Calculations on Mn3As2 (Pn-3m) with HSE06 yield a calculated band-gap energy of 1.54 eV.

With r²SCAN+rVV10, we obtain for CdTaVO₆ (Cm) a calculated band-gap energy of 2.34 eV.

Calculations on La₂AlSi (Amm2) with PBEsol yield a calculated band-gap energy of 0.00 eV.

Calculations on CsCu₃O₂ (P-3m1) with HSE06 yield a calculated band-gap energy of 2.74 eV.